Computed values

Compound, Symmetry, Method, Energy of formation [eV per atom], observed
NbVS2, No. 164, PBE, -0.93, -
RuVSe, No. 216, PBE, -0.11, -
BaHgSnS4, Ama2, r²SCAN, -1.04, -
RaMnO2, Cmce, r2SCAN+U, -2.34, -
NiPtCl6, No. 148, r2SCAN+U, -0.67, -
antimony sesquioxide (Sb2O3), No. 33, PBE, -1.22, Sb2O3 (phase not stated): formation enthalpy -705.48 kJ/mol (298 K)
Cu4TiS4, No. 121, r2SCAN+rVV10, -0.72, -
TlLa2CuO6, No. 148, r²SCAN, -2.16, -
VMnP, Pnma, r²SCAN, -0.75, -
Tl2CdGeTe4, No. 121, r2SCAN+rVV10, -0.33, -
V2Pt, No. 194, PBE, -0.29, -
NaSmTe2, Fd-3m, PBE, -1.33, -
W3O4Cl8, No. 1, r2SCAN+rVV10, -1.57, -
Na2PtH6, Fm-3m, r²SCAN, -0.44, -
CsNdTe2, R-3m, r2SCAN+rVV10, -1.68, -
BaBe2P2, No. 164, r²SCAN, -0.72, -